With SCAN+rVV10, we obtain for Y2Al3BN6 (space group R3, No. 146) an average electron effective mass of 0.36 m_e.
Calculations on C4F6 (space group R-3m, No. 166) with TASK (remark: doubtful) yield an average electron effective mass of 9.33 m_e.
With SOGGA, we obtain for LiBiSi2O6 (space group R3) an average electron effective mass of 0.31 m_e.
With SCAN, we obtain for InAl4As4Sb (space group R3m) (+0.5% biaxial strain in the (0001) plane) an average electron effective mass of 0.10 m_e.
Calculations on FeGaAl (space group I4mm, No. 107) with r²SCAN+rVV10 (remark: doubtful: the gap is so narrow that the bands may be inverted) yield an average electron effective mass of 2.09 m_e.
With DFT-r2SCAN, we obtain for Ba2LaTaO6 (space group P21/c, No. 14) (+2.25% [001]/[010] shear strain) (remark: doubtful) an average electron effective mass of 0.80 m_e.
With DFT (LDA), we obtain for Zn3InAlS6 (space group R3) (on the lattice of Zn3InAlSe6) an average electron effective mass of 0.20 m_e.
Calculations on C2H3N (space group P21/c, No. 14) with DFT (LDA) yield an average electron effective mass of 1.60 m_e.